Calculated properties

Crystal & Symmetry & Method & V/N [Å3/atom] \\
\hline
Ta2WSi & P42/nbc & r2SCAN & 16.1 \\
K$_3$VO$_3$(O$_2$) & Cm, no. 8 & r2SCAN & 16.8 \\
MgHf$_4$Nb$_6$Sn$_4$C$_8$ & R$\bar{3}$m, no. 166 & r2SCAN & 14.8 \\
Ni21Pd7B & R-3 & r2SCAN & 11.6 \\